Formula; Space group; Functional; E_f [eV per atom]
GaSiSe; R3̄m, #166; r²SCAN+rVV10; -0.4
Sr₇YO₈; Fm3̄m, #225; r²SCAN+rVV10; -3.0